DFT results

bismuth tungstate (space group C2/m, no. 12), (100) biaxial strain, ε = -3% by DFT (PBEsol) -> calculated smallest direct gap 2.036 eV